rhombohedral KNbO3, -2% (10-10) biaxial strain
functional: PET-OMat-S (machine-learned potential)
energy relative to the unstrained cell: 4.157 meV/atom
mean in-plane stress, positive in tension: -3.439 GPa

SrAuAs [P-6m2], +1.2% (0001) biaxial strain
functional: PET-OMAD-S (machine-learned potential)
energy relative to the unstrained cell: 3.917 meV/atom
mean in-plane stress, positive in tension: 2.123 GPa

NaLa2TaO6 [P21/c], +4.5% shear strain between [010] and [001]
functional: DFT (PBEsol)
energy relative to the unstrained cell: 5.568 meV/atom
shear stress: 2.883 GPa

Ta2V3W [R-3m], -2% (11-20) biaxial strain
functional: DFT (PBEsol)
energy relative to the unstrained cell: 14.32 meV/atom
mean in-plane stress, positive in tension: -7.665 GPa

ordered Cd0.75Hg0.25S [Amm2], +0.75% (010) biaxial strain
functional: PET-OMAD-S (machine-learned potential)
energy relative to the unstrained cell: 0.699 meV/atom
mean in-plane stress, positive in tension: 0.579 GPa

Au4In3Sn3Sb2 [R3m], +0.5% (0001) biaxial strain
functional: PET-OMAD-S (machine-learned potential)
energy relative to the unstrained cell: 0.082 meV/atom
mean in-plane stress, positive in tension: 0.098 GPa

Ga2CrTeO8 [Cmmm], -2.4% (001) biaxial strain
functional: r2SCAN meta-GGA
remark: doubtful: two programs disagree under PBEsol
energy relative to the unstrained cell: 15.71 meV/atom

NaIn4I5 [R-3m], +2.4% (0001) biaxial strain
functional: PET-OMat-S (machine-learned potential)
energy relative to the unstrained cell: 1.797 meV/atom
mean in-plane stress, positive in tension: 0.275 GPa

MoO3 [Cmcm], -0.8% (100) biaxial strain
functional: rev-vdW-DF2
energy relative to the unstrained cell: 1.250 meV/atom
mean in-plane stress, positive in tension: -1.532 GPa

Mo2S3 [P21/m], +1.5% biaxial strain in the (001) plane
functional: DFT (PBEsol)
energy relative to the unstrained cell: 4.067 meV/atom
mean in-plane stress, positive in tension: 2.906 GPa

Hg2GeTe4 [I-4], -2% (100) biaxial strain
functional: GAM
energy relative to the unstrained cell: 3.003 meV/atom
mean in-plane stress, positive in tension: -0.616 GPa

Nb3Si5C8 [P3m1], +2.4% strain along the [1-100] axis, no transverse cell relaxation
functional: SevenNet-0 (machine-learned potential)
energy relative to the unstrained cell: 6.494 meV/atom
uniaxial stress, positive in tension: 7.357 GPa

Hg4ZnSeTe4 [I-4m2], -2% biaxial strain in the (001) plane
functional: SOGGA
energy relative to the unstrained cell: 3.622 meV/atom
mean in-plane stress, positive in tension: -0.912 GPa

Al2Zr2TeSe [P4mm], -1% biaxial strain in the (110) plane
functional: PET-OMat-S (machine-learned potential)
energy relative to the unstrained cell: 0.531 meV/atom
mean in-plane stress, positive in tension: -0.413 GPa

D022 VPt3 [I4/mmm], +1.2% (001) biaxial strain
functional: r2SCAN meta-GGA
remark: doubtful
energy relative to the unstrained cell: 4.895 meV/atom
mean in-plane stress, positive in tension: 4.227 GPa

WTi2S2Se4 [P3m1], -1% biaxial strain in the (0001) plane
functional: r²SCAN+D3(BJ)
energy relative to the unstrained cell: 3.033 meV/atom
mean in-plane stress, positive in tension: -2.178 GPa

ε-CoSi, -1.5% (110) biaxial strain
functional: r2SCAN meta-GGA
energy relative to the unstrained cell: 7.292 meV/atom
mean in-plane stress, positive in tension: -7.436 GPa

SrPtCuGa2 [P4/nmm], +1% (001) biaxial strain
functional: DFT (PBEsol)
energy relative to the unstrained cell: 0.890 meV/atom
mean in-plane stress, positive in tension: 0.590 GPa

rock-salt RbF [Fm-3m], +2% strain along the [001] axis, no transverse cell relaxation
functional: vdW-DF-C09
energy relative to the unstrained cell: 1.804 meV/atom
uniaxial stress, positive in tension: 1.341 GPa

SrPd4O8 [R-3m], -3% biaxial strain in the (0001) plane
functional: AM05
energy relative to the unstrained cell: 16.74 meV/atom
mean in-plane stress, positive in tension: -6.194 GPa

Ba3Au2Zn2P4 [P-3m1], -2% (0001) biaxial strain
functional: r2SCAN meta-GGA
remark: doubtful
energy relative to the unstrained cell: 8.618 meV/atom

AgF2H [R-3m], +1% (0001) biaxial strain
functional: rSCAN
energy relative to the unstrained cell: 0.046 meV/atom
mean in-plane stress, positive in tension: 0.166 GPa

CuAl2-type FeGe2, [110]–[001] shear strain: +3%
functional: r2SCAN meta-GGA
remark: doubtful
energy relative to the unstrained cell: 2.134 meV/atom
shear stress: 1.526 GPa

Hf4TiS5Se5 [P3m1], +1% (0001) biaxial strain
functional: PET-MAD-S 1.6+D3(BJ) (machine-learned potential)
energy relative to the unstrained cell: 2.167 meV/atom
mean in-plane stress, positive in tension: 1.453 GPa

HfNiSi3 [P2/m], +1.6% (100) biaxial strain, out-of-plane dimension fixed
functional: SevenNet-l3i5 (machine-learned potential)
energy relative to the unstrained cell: 7.776 meV/atom
mean in-plane stress, positive in tension: 5.082 GPa

MnB4 [Pnnm], +3% biaxial strain in the (100) plane, other dimensions held
functional: PET-OMat-S (machine-learned potential)
energy relative to the unstrained cell: 26.65 meV/atom
mean in-plane stress, positive in tension: 18.54 GPa

Bi3Se4 [R-3m], -3% (0001) biaxial strain
functional: DFT-LDA
remark: doubtful
energy relative to the unstrained cell: 10.38 meV/atom

In3Sc2N5 [C2/m], +2% uniaxial strain along [001]
functional: PET-OMAD-S (machine-learned potential)
energy relative to the unstrained cell: 4.462 meV/atom
uniaxial stress, positive in tension: 5.966 GPa

V3WCN2 [Imm2], -2.4% biaxial strain in the (010) plane
functional: r2SCAN meta-GGA
remark: doubtful
energy relative to the unstrained cell: 30.25 meV/atom

LaScAl2O6 [Imm2], -1.6% (001) biaxial strain
functional: MACE-MPA-0 (machine-learned potential)
energy relative to the unstrained cell: 6.325 meV/atom
mean in-plane stress, positive in tension: -6.171 GPa

C7H5NO5 [P-1], -1.6% biaxial strain in the (100) plane
functional: PET-OMat-S+D3(BJ) (machine-learned potential)
energy relative to the unstrained cell: 0.526 meV/atom
mean in-plane stress, positive in tension: -0.484 GPa

Ga7P4Sb3 [R3m], -0.75% (11-20) biaxial strain
functional: PET-OMat-S (machine-learned potential)
energy relative to the unstrained cell: 1.080 meV/atom
mean in-plane stress, positive in tension: -0.941 GPa